DFT results

ordered Ca₃Ga₀.₅Al₀.₅, (100) film, ~13 Å slab cut parallel to {110} of the tetragonal parent structure, with Cd occupying the outermost Al sites / HSE06 / work function 2.9 eV
Ru5Co (R32), (10-10) surface, 8.0 Å film / r2SCAN / work function 4.4 eV